When Be_C–As_C in C in Fd-3m (charge 0, spin 1/2, about C3v symmetry, nucleus: C with 4 C at 1.53 to 1.54 Å, 6.2 Å from the atom with the most spin, mean of 3 alike) is calculated with HSE06, the smallest-magnitude principal value of the ¹³C hyperfine tensor is 3.83 MHz, the ¹³C hyperfine principal value A2 (intermediate in magnitude) is 3.88 MHz, the largest-magnitude principal value of the ¹³C hyperfine tensor is 6.57 MHz and the core polarisation term of the ¹³C isotropic HFCC is -0.77 MHz. When Al_Si–Al_Si in 3C-CSi in F-43m (3C polytype, charge -1, spin 1/2, about C2v symmetry, nucleus: C with 4 Si at 1.87 to 1.89 Å, 3.0 Å from the atom with the most spin, mean of 4 alike) is calculated with HSE06, the smallest-magnitude principal value of the ¹³C hyperfine tensor is 0.18 MHz, the ¹³C hyperfine principal value A2 (intermediate in magnitude) is -0.25 MHz, the largest-magnitude principal value of the ¹³C hyperfine tensor is 8.38 MHz and the core polarisation term of the ¹³C isotropic HFCC is -3.00 MHz.